First-principles data

Os on Cu's site at the top of the slip by 1/6[11-2] on (111) in Cu (Fm-3m) was studied in DFT-r2SCAN, where its QTAIM charge of Os in the site adjacent to the fault plane equals -0.42 e, its d$_{NN}$(Os), site closest to fault plane equals 2.506 Å, its net atomic charge of Os from Bader analysis, far from the fault equals -0.42 e, its nearest-neighbor distance of Os far from the fault equals 2.556 Å and its defect relaxation volume away from the fault, in the bulk-like region equals 3.6 Å³.
Within DFT-r2SCAN, Os on Ir's site at the intrinsic stacking fault on (111) in Ir (Fm$\bar{3}$m) is found to have a QTAIM charge of Os in the site adjacent to the fault plane of 0.33 e, a d$_{NN}$(Os), site closest to fault plane of 2.697 Å, a net atomic charge of Os from Bader analysis, far from the fault of 0.34 e, a nearest-neighbor distance of Os far from the fault of 2.704 Å and a defect relaxation volume away from the fault, in the bulk-like region of -0.2 Å³.